At the r2SCAN+rVV10 level, B2H6 on clean MgO(100) (coverage 0.71 per nm², intact) (remark: at best metastable, as a reacted form is lower in r2SCAN+rVV10) shows a net charge of the adsorbed species by Bader partitioning of -0.05 e and a vacuum level shift upon adsorption of -0.04 eV.
According to rev-vdW-DF2 on r2SCAN+rVV10 geometries, the reaction Si-N + HF → Si-F + H-N of one molecule with one Si-N bond in silicon-rich a-SiN:H ([H] = 13 at.%, cell composition Si52N56H16) (mean over 3 typical bonds) (remark: barely checked against measurements; the glass is a bond-switching model; probably about 0.2 eV too low, to judge by coupled cluster on molecules; many such bonds gave no path; at some sites the attacked bond doesn't fully break; at some sites a higher saddle may lie on the way) has a transition-state energy relative to the gas-phase molecule and pristine glass of 0.90 eV and an activation energy relative to the molecule's lowest-energy state next to the bond of 1.25 eV.
At the B3LYP-D4/C-PCM level, the second transition state in the aqueous oxidation of the Si-C bond of SiF3-CH3 (a cluster model of a low-k organosilicate) by H2O2 (3 further explicit waters, etchant at 1 mol/L, multistep oxidation; at this point: C-O forms, Si-C breaks and O-O breaks) shows an interatomic distance r(Si-C) for the bond to the departing group of 2.011 angstrom and an imaginary frequency magnitude of 532 cm^-1.
According to RPBE//rev-vdW-DF2, NH2 adsorbed on Si-terminated ZrSi2(021) (axes c < a < b) (remark: the same calculation in rev-vdW-DF2 missed its lab check) has a formation energy w.r.t. NH3(g) + H2(g) of -0.99 eV.
According to PBEsol (partly with r2SCAN force constants) + T-matrix and Boltzmann transport, W on the B site in zincblende boron monophosphide (charge +1, 2 unpaired electrons, no free-carrier scattering, 1e20 defects/cm³) (remark: the same calculation in r2SCAN missed its lab check on dopants that give free carriers; leaves out scattering by the defect's spin or reorientation; from a small supercell, whose images affect the defect strongly) has an average phonon-defect relaxation rate 1/τ at 1.5 THz, mass mismatch only of 1.7 ns⁻¹, an average phonon-defect relaxation rate 1/τ at 2 THz, mass mismatch only of 7.9 ns⁻¹, an average phonon-defect relaxation rate 1/τ at 3 THz, mass mismatch only of 220 ns⁻¹, an average phonon-defect relaxation rate 1/τ at 4 THz, mass mismatch only of 470 ns⁻¹, an average phonon-defect relaxation rate 1/τ at 6 THz, mass mismatch only of 66 ns⁻¹ and an average phonon-defect relaxation rate 1/τ at 8 THz, mass mismatch only of 66 ns⁻¹.
According to r2SCAN molecular dynamics, the recoil ejection of NH from the surface of β-Si3N4(0001) with 6.0 F and 6.0 NH per nm² (kick along the outward normal to the group NH as a whole, which has 2 N-Si bonds to the surface and whose N lies 1.32 Å below the highest atom, 1.50 nm² cell at 0 K) (remark: not checked against measurements; the threshold for a recoil of one of its atoms alone could be quite different) has an energy threshold for recoil-induced ejection (E_thr) of 11.8 eV and a threshold recoil energy / frozen-atom removal energy of 1.55.
At the r2SCAN+rVV10//rev-vdW-DF2 level, CH3OH(ads) → CH3O(ads) + H(ads) on the Ir(111) surface (remark: the same calculation in rev-vdW-DF2 missed its lab check) shows a barrier height from the adsorbed reactant to the transition state of 0.77 eV and an apparent activation energy relative to the gas-phase reactant of -0.13 eV.
At the harmonic transition-state theory on r2SCAN+rVV10//rev-vdW-DF2 level, the NH3* + F* -> NH2* + HF* step on the Ru/Si-terminated CsCl-type RuSi(110) slab (remark: the same calculation in rev-vdW-DF2 missed its lab check on barriers) shows a log10 of the forward reaction rate per site in s⁻¹ at unit coverages and 200 °C of -3.3, a log10 of the forward reaction rate per site in s⁻¹ at unit coverages and 300 °C of -0.5, a log10 of the forward reaction rate per site in s⁻¹ at unit coverages and 400 °C of 1.4 and a common logarithm of the rate constant of the back reaction in s⁻¹ per site, at 300 °C and unit coverages of 10.4.
According to HSE, the Σ25 (430)[001] symmetric tilt grain boundary in diamond-cubic Si (remark: from thin grains and few k-points, so it can be tenths of an eV off; may depend on the cell's size) has a calculated gap energy Eg of 1.09 eV, a highest occupied level minus bulk valence band maximum of 0.13 eV and a lowest empty level relative to the bulk CBM of 0.08 eV.
According to r²SCAN, the bcc Mo(110) / MnP-type PtSi(010) junction (listed from the bottom up, matched at 14:3 surface cells, strained by up to 2.1%, each crystal's close-packed rows turned from the last one's by 6°) (remark: an idealized interface) has a vertical spacing between the top Mo plane and the bottom PtSi plane of 2.20 angstrom, a nearest-neighbor Mo-Si separation between the lower Mo and the upper PtSi of 2.46 angstrom and a nearest-neighbor Mo-Pt separation between the lower Mo and the upper PtSi of 2.65 angstrom.
At the ωB97M-V//ωB97X-D3(BJ) level, gaseous LaF (name: lanthanum monofluoride) (remark: spin-contaminated) shows a ΔE for anion relaxation from the neutral equilibrium structure of 0.01 eV.
According to r²SCAN, wurtzite ZnO with Be on 8.33% of the cation sites ((0001) film at -2% biaxial strain, one quasi-random Zn44Be4O48 cell) (remark: not checked against measurements) has an a of 3.124 angstrom and a c-axis lattice parameter of 5.235 angstrom.